When Cr11 Ni1 S16 (P-1) is calculated with r²SCAN, the C24 is -3.3 GPa, the C25 is 2.3 GPa, the C26 is -0.8 GPa, the C34 is -9.8 GPa, the C35 is -8.9 GPa and the C36 is -9.1 GPa.
We ran r²SCAN on Ni4 Sb3 Se5 (R3) and found that its C15 is -1.5 GPa.